Simulation summary

r2SCAN gives CuGdO₂ (P6₃/mmc) ((0001) biaxial strain, ε = -3%) a highest spin moment of any atom of 6.906 μB, a ΔE vs. the undeformed cell of 17.61 meV per atom and a mean in-plane normal stress in the tension-positive convention of -6.069 GPa.
r2SCAN gives MnSr₂O₂Cl₂ (I4/mmm) (uniaxial strain ∥ [001]: +1.6%) a highest spin moment of any atom of 4.227 μB, a ΔE vs. the undeformed cell of 1.018 meV per atom and a uniaxial stress (tension positive) of 1.020 GPa.
LDA gives SnMnF₆ (R3̄) (remark: not the ground state) a highest spin moment of any atom of 4.829 μB.
r2SCAN gives RuNaF₆ (R3̄) a highest spin moment of any atom of 1.841 μB.